Simulation summary

r2SCAN gives YbGaSn (P63/mmc) a calculated band-gap energy of 0.0 eV.